Simulation summary

We ran r²SCAN on the (103) surface of Zn2SnO4 (space group P4322) (remark: may be polar) and found that its surface energy is 1.41 J/m2.
When a (11-2) slab of Li6Ba2Mg (space group C2/m, No. 12) is calculated with r²SCAN+rVV10, the surface energy is 0.49 J/m2.
When the (20-1) surface of As4S4 (space group C2/c) is calculated with r²SCAN, the surface energy is 0.06 J/m2.
When the (010) surface of Fe15Pt40In (space group P1) is calculated with r²SCAN, the surface energy is 2.02 J/m2.
When the (01-12) surface of Li2Si (space group R-3m) is calculated with r²SCAN+rVV10, the surface energy is 0.56 J/m2.
When a (110) slab of Sr2SnO4 (space group P42/ncm, No. 138) is calculated with r²SCAN, the surface energy is 1.09 J/m2.
We ran r²SCAN on a (100) slab of K2Ti4O9 (space group C2/m, No. 12) and found that its surface energy is 0.34 J/m2.
We ran r²SCAN on a (2-1-11) slab of NaCaLuF6 (space group P3, No. 143) and found that its surface energy is 0.81 J/m2.
We ran r²SCAN on the (110) surface of FeTaO4 (space group I41md) and found that its surface energy is 1.12 J/m2.
We ran r²SCAN on a (01-11) slab of 1:2 ordered perovskite Ba3MgNb2O9 and found that its surface energy is 1.14 J/m2.
When a (10-14) slab of LaNi3Ge2 (space group P63/mmc, No. 194) (spin polarization neglected) is calculated with r²SCAN, the surface energy is 1.43 J/m2.
When the (103) surface of Sc4RhIn3 (space group P4/mmm) is calculated with r²SCAN, the surface energy is 1.28 J/m2.
We ran r²SCAN on a (10-3) slab of HfNb6Mo2 (space group C2/m, No. 12) and found that its surface energy is 2.55 J/m2.
We ran r²SCAN+rVV10 on a (102) slab of ordered MgSn0.5Si0.5P2 (space group I-4, No. 82) and found that its surface energy is 0.98 J/m2.
We ran r²SCAN on the (21-30) surface of CaCu5 (space group P6/mmm) and found that its surface energy is 1.38 J/m2.
When a (011) slab of NbSi (space group Immm, No. 71) is calculated with r²SCAN, the surface energy is 1.95 J/m2.